First-principles data

the reaction HCOOH* → CHOH* + O* on Mo(110) precovered with 1.7 (CH3)3CN per nm², 1.75 nm² cell | optB88-vdW//rev-vdW-DF2 (remark: the same calculation in rev-vdW-DF2 missed its lab check on clean surfaces' barriers; any barrier to entering the layer is left out) | energy of the transition state relative to the gas-phase reactant -1.39 eV
the reaction SiH4* → SiH3* + H* on Si-terminated tetragonal MoSi2(112) precovered with 6.5 Br per nm², 1.24 nm² cell | optB88-vdW//rev-vdW-DF2 (remark: the same calculation in rev-vdW-DF2 missed its lab check on clean surfaces' barriers; the layer has a lower arrangement that the search missed; the surface itself rearranges; the layer rearranges into a higher form than its reference, and a lower one may exist) | energy of the transition state relative to the gas-phase reactant 0.38 eV | energy of the transition state less that on the clean surface, both relative to the gas 0.11 eV
reaction Co(tmeda)Cl2* → Co(CH3N(CH2)CH2CH2N(CH3)CH3)Cl2* + H* on Co/Si-terminated CoSi(100) precovered with 14.1 Si per nm², 1.56 nm² cell, tmeda: tetramethylethylenediamine | r2SCAN+rVV10//rev-vdW-DF2 (remark: the same calculation in rev-vdW-DF2 missed its lab check on clean surfaces' barriers; the surface itself rearranges; the energy of spin polarization is rev-vdW-DF2's; the slab's lower magnetic state isn't used) | energy of the transition state relative to the gas-phase reactant 0.27 eV
splitting of surface-bound HCOOH into surface-bound COOH and H on the rhodium (211) surface already carrying 1.7 ethylcyclopentadienyl ligands per square nanometer, supercell area of 1.78 nm² | rev-vdW-DF2 (remark: this method missed its lab check on clean surfaces' barriers; any barrier to entering the layer is left out) | energy of the transition state relative to the gas-phase reactant -0.83 eV
dissociation of adsorbed CH3CH2OH into CH2CH2OH* and H* on Ru(0001) bearing 1.3 hexafluoroacetylacetonate per nm², 1.59 nm² cell, hfac: hexafluoroacetylacetonate | r2SCAN+rVV10//rev-vdW-DF2 (remark: the same calculation in rev-vdW-DF2 missed its lab check on clean surfaces' barriers; any barrier to entering the layer is left out) | energy of the transition state relative to the gas-phase reactant -0.73 eV
the reaction HCl* → Cl* + H* on Si-terminated TaSi2(10-12) precovered with 5.2 Cl per nm², 1.53 nm² cell | r2SCAN+rVV10//rev-vdW-DF2 (remark: the same calculation in rev-vdW-DF2 missed its lab check on clean surfaces' barriers; any barrier to entering the layer is left out) | energy of the transition state relative to the gas-phase reactant -0.01 eV
reaction O2* → 2 O* on Si-terminated Mo3Si(110) precovered with 17.0 O per nm², supercell area of 1.35 nm² | r2SCAN+rVV10//rev-vdW-DF2 (remark: the same calculation in rev-vdW-DF2 missed its lab check on clean surfaces' barriers; the layer has a lower arrangement that the search missed; the surface itself rearranges; counts from the reactant's rearranged layer; the search may have missed a lower arrangement of the layer; may include a further rebuilding of the surface; any barrier to entering the layer is left out) | energy of the transition state relative to the gas-phase reactant -2.72 eV
reaction Ir(EtCp)(cod)* → Ir(EtCp)* + cod* on Ir(211) precovered with 1.1 (EtCp) per nm², 1.82 nm² cell, cod: 1,5-cyclooctadiene | rev-vdW-DF2 (remark: this method missed its lab check on clean surfaces' barriers; the layer rearranges into a higher form than its reference, and a lower one may exist; close to its periodic image, so may depend on the cell's size; the search may have missed a lower arrangement of the layer; only an estimate, as no saddle converged) | energy of the transition state relative to the gas-phase reactant -2.71 eV
decomposition Al(CH3CH(CH2)CH3)3(a) → Al(CH3CH(CH2)CH3)2(a) + CH3CH(CH2)CH3(a) on pre-covered Al-terminated RuAl(100), 13.6 O nm⁻², supercell area of 1.61 nm² | optB88-vdW//rev-vdW-DF2 (remark: the same calculation in rev-vdW-DF2 missed its lab check on clean surfaces' barriers; the layer has a lower arrangement that the search missed; the saddle has no imaginary mode on a rigid slab; the surface itself rearranges; the layer rearranges into a lower form than its reference; the search may have missed a lower arrangement of the layer; may include a further rebuilding of the surface) | energy of the transition state relative to the gas-phase reactant -2.77 eV
the reaction SiH4* → SiH3* + H* on Si-terminated PtSi(011) (axes b < a < c) precovered with 15.8 Si per nm², 1.58 nm² cell | RPBE//rev-vdW-DF2 (remark: the search may have missed a lower arrangement of the layer) | energy of the transition state relative to the gas-phase reactant 0.75 eV | energy of the transition state less that on the clean surface, both relative to the gas 0.09 eV
reaction SiH3CH3* → CH3* + SiH3* on Ru/Si-terminated CsCl-type RuSi(110) precovered with 7.2 Cl per nm², supercell area of 0.97 nm² | rev-vdW-DF2 (remark: this method missed its lab check on clean surfaces' barriers; the barrier may be too high, as the path starts above the reactants' lowest state; the surface itself rearranges; the layer rearranges into a higher form than its reference, and a lower one may exist) | energy of the transition state relative to the gas-phase reactant 0.51 eV | energy of the transition state less that on the clean surface, both relative to the gas 0.77 eV
reaction W(CH3)6* → W(CH3)5* + CH3* on Si-terminated tetragonal WSi2(112) precovered with 4.8 CH3 per nm², supercell area of 1.24 nm² | RPBE//rev-vdW-DF2 (remark: the layer rearranges into a higher form than its reference, and a lower one may exist) | energy of the transition state relative to the gas-phase reactant 2.15 eV | energy of the transition state less that on the clean surface, both relative to the gas 1.73 eV
the reaction AlH3(N(CH3)3)* → AlH2(N(CH3)3)* + H* on Al-terminated Al3Ti(110) precovered with 15.0 F per nm², 1.4 nm² cell | RPBE//rev-vdW-DF2 (remark: the layer has a lower arrangement that the search missed; the barrier may be far too high, as the path may not begin at the reactant's lowest pose; the surface itself rearranges; counts from the reactant's rearranged layer; the top may be too high, as its layer is in a higher form than the reactant's; may include a further rebuilding of the surface; any barrier to entering the layer is left out) | energy of the transition state relative to the gas-phase reactant 1.30 eV
reaction Si2Cl6* → SiCl2SiCl3* + Cl* on Si-terminated NbSi2(10-12) precovered with 7.8 Cl per nm², supercell area of 1.53 nm² | rev-vdW-DF2 (remark: this method missed its lab check on clean surfaces' barriers; the surface itself rearranges; counts from the reactant's rearranged layer; only an estimate, as no saddle converged) | energy of the transition state relative to the gas-phase reactant 1.77 eV
formation of AlCl2* and Cl* from AlCl3* on the Al/Ir-terminated IrAl(110) slab with F preadsorbed at an areal density of 9.8 nm⁻², supercell area of 1.02 nm² | optB88-vdW//rev-vdW-DF2 (remark: the same calculation in rev-vdW-DF2 missed its lab check on clean surfaces' barriers; the layer has a lower arrangement that the search missed; the surface itself rearranges; counts from the reactant's rearranged layer; the search may have missed a lower arrangement of the layer; may include a further rebuilding of the surface; any barrier to entering the layer is left out) | energy of the transition state relative to the gas-phase reactant -2.28 eV
reaction Cu(P(CH3)3)(Cp)* → Cu(cyclo[CCHCHCHCH])(P(CH3)3)* + H* on Al-terminated θ-CuAl2(001) precovered with 6.0 C2H5 per nm², supercell area of 1.83 nm² | r2SCAN+rVV10//rev-vdW-DF2 (remark: the same calculation in rev-vdW-DF2 missed its lab check on clean surfaces' barriers; the barrier may be too high, as the path starts above the reactants' lowest state; the surface itself rearranges; the layer rearranges into a higher form than its reference, and a lower one may exist; the search may have missed a lower arrangement of the layer) | energy of the transition state relative to the gas-phase reactant 2.10 eV
the reaction SiCl4* → SiCl3* + Cl* on Ni-terminated δ-Ni2Si(100) (axes b < a < c) precovered with 2.9 PF3 per nm², 1.05 nm² cell | r2SCAN+rVV10//rev-vdW-DF2 (remark: the same calculation in rev-vdW-DF2 missed its lab check on clean surfaces' barriers; the layer rearranges into a higher form than its reference, and a lower one may exist; any barrier to entering the layer is left out; the saddle is mainly another motion than the bond's breaking) | energy of the transition state relative to the gas-phase reactant -0.24 eV
reaction Ni(Me-amd)2* → Ni(Me-amd)* + Me-amd* on Al/Ni-terminated NiAl(110) precovered with 21.9 Ni per nm², 1.64 nm² cell, Me-amd: N,N'-dimethylacetamidinate | r2SCAN+rVV10//rev-vdW-DF2 (remark: the same calculation in rev-vdW-DF2 missed its lab check on clean surfaces' barriers; may include the slab's own magnetism; DFT didn't follow the whole path) | energy of the transition state relative to the gas-phase reactant -4.78 eV
reaction Ni(CH2CHCH2)(Cp)* → Ni(Cp)* + CH2CHCH2* on Ni/Si-terminated NiSi(111) precovered with 2.6 H per nm², supercell area of 1.16 nm² | RPBE//rev-vdW-DF2 (remark: the barrier may be too high, as the path starts above the reactants' lowest state; the layer rearranges into a higher form than its reference, and a lower one may exist) | energy of the transition state relative to the gas-phase reactant 1.08 eV | energy of the transition state less that on the clean surface, both relative to the gas 1.22 eV
the reaction Co(CH2CHCH2)(CO)3* → Co(CH2CHCH)(CO)3* + H* on Co(0001) | optB88-vdW//rev-vdW-DF2 (remark: the same calculation in rev-vdW-DF2 missed its lab check; it probably has a faster way to split) | energy of the transition state relative to the gas-phase reactant -1.90 eV
the reaction AlH(CH3)2* → Al(CH3)2* + H* on Al-terminated γ-TiAl(110) precovered with 7.3 Br per nm², 1.37 nm² cell | r2SCAN+rVV10//rev-vdW-DF2 (remark: the same calculation in rev-vdW-DF2 missed its lab check on clean surfaces' barriers; the layer has a lower arrangement that the search missed; the barrier may be too high, as the path starts above the reactants' lowest state; the saddle has no imaginary mode on a rigid slab; the surface itself rearranges; may include a further rebuilding of the surface; any barrier to entering the layer is left out; the slab's lower magnetic state isn't used) | energy of the transition state relative to the gas-phase reactant -0.75 eV
the reaction Ti(CH3)2Cp2* → Ti(cyclo[CCHCHCHCH])(CH3)2(Cp)* + H* on Si-terminated C54-TiSi2(111) precovered with 8.8 Si per nm², 1.82 nm² cell | RPBE//rev-vdW-DF2 (remark: the search may have missed a lower arrangement of the layer) | energy of the transition state relative to the gas-phase reactant 1.49 eV